We ran r2SCAN ΔSCF on r2SCAN+rVV10 geometries on an N atom (in N2, which has no bond to the surface; bonded to N; one of 2 alike) of reacted N2O (split into N2 (with no bond to the surface) and O (on Si)) on Si(110), with one H on each top Si atom (coverage 0.80 per nm²) (remark: not checked against measurements; other products may be lower) and found that its initial-state part of the N 1s shift (relative to N bonded to N in gaseous N2O) is 0.02 eV.

When the fluorine–zinc complex (F(i)–Zn(Ga)) in gallium nitride (charge 0, atom: N with 1 F at 1.53 Å and 3 Ga at 1.94 to 2.00 Å, 1.5 Å from the defect) is calculated with r2SCAN ΔSCF (remark: such values missed their lab check), the initial-state part of the N 1s shift (relative to the perfect crystal) is 2.00 eV.